crystal	symmetry	functional	result
PdRb₂F₄	#123	DFT (r2SCAN)	mean net atomic charge of Rb from Bader analysis 0.91 e; mean net atomic charge of Pd from Bader analysis 1.02 e; mean net atomic charge of F from Bader analysis -0.71 e
Bi₄Ag₃YBa₂	#115	r2SCAN+rVV10	elastic shear modulus 16.9 GPa; Young's modulus 45.1 GPa; Poisson's ratio 0.34; crystal density 8.24 g/cm³; bulk modulus B 45.9 GPa; Ranganathan–Ostoja-Starzewski anisotropy index 0.14
Ba3MgGa4	Pmmn	DFT (r2SCAN)	⟨V_Bader⟩(Ba) 32.4 Å3; ⟨V_Bader⟩(Mg) 10.4 Å3; ⟨V_Bader⟩(Ga) 35.3 Å3
Al₃Pd₄Mn	#166	DFT (r2SCAN)	width of the hyperbolic region 0.00 eV; interband ε2 averaged over 800–2500 nm 18
NbSc₅C₄	#12	DFT (r2SCAN)	minimum Sc–C interatomic distance 2.23 Å; minimum Nb–C interatomic distance 2.28 Å
Cr₄Mo₃W	#47	DFT (r2SCAN)	worst-axis ρ0λ 9.50 ×10⁻¹⁶ Ω m²; current spin polarisation P -23 %
Al₂Ga₂Zn₅	#74	DFT (r2SCAN)	optical reflectivity R at 450 nm 86 %; optical reflectivity R at 550 nm 85 %; optical reflectivity R at 633 nm 84 %; optical reflectivity R at 650 nm 84 %
Pd6PtAu2	C2/m	DFT (r2SCAN)	mean net atomic charge of Pd from Bader analysis 0.07 e; mean net atomic charge of Pt from Bader analysis -0.20 e; mean net atomic charge of Au from Bader analysis -0.11 e
In₂TaTi	#123	DFT (r2SCAN)	worst-axis ρ0λ 30.6 ×10⁻¹⁶ Ω m²
Sn₂CuPd₄Sr	#166	DFT (r2SCAN)	Sr 4d contribution to N(EF) in states per eV per Sr atom 0.56; Pd 4d contribution to N(EF) in states per eV per Pd atom 0.25; Cu 3d contribution to N(EF) in states per eV per Cu atom 0.14; Sn 5s contribution to N(EF) in states per eV per Sn atom 0.069; Sn 5p contribution to N(EF) in states per eV per Sn atom 0.56
V2O3F	Cmcm	r2SCAN+U	b-axis hole mass mh,b 1.5 m₀; hole effective mass along [100] 2.5 m₀; hole effective mass along c 7.4 m₀
Rh₂PdCdO₆	#65	DFT (r2SCAN)	oxygen 2p occupation number per atom 4.9; mean energy of the filled oxygen 2p states measured from the Fermi level -4.02 eV
WGaBa₂O₆	#166	r2SCAN+U	⟨V_Bader⟩(Ba) 21.9 Å3; ⟨V_Bader⟩(Ga) 7.1 Å3; ⟨V_Bader⟩(W) 9.4 Å3; ⟨V_Bader⟩(O) 12.8 Å3
Cu₂La₂O₅	#55	r2SCAN shifted to the HSE06 gap	long-wavelength limit of the optical refractive index n∞ 2.44; electronic contribution to the dielectric constant 5.93; n(589 nm) 2.62; Δn(λ → ∞) 0.374; birefringence at a wavelength of 589 nm 0.525; Abbe number Vd 8.6
MnCrNbTa	#99	DFT (r2SCAN)	⟨V_Bader⟩(Ta) 15.5 Å3; ⟨V_Bader⟩(Nb) 14.9 Å3; ⟨V_Bader⟩(Cr) 13.4 Å3; ⟨V_Bader⟩(Mn) 14.2 Å3
GaRh₄Sr₂Sb₃	#115	DFT (r2SCAN)	average volume per atom 21.2 A^3/atom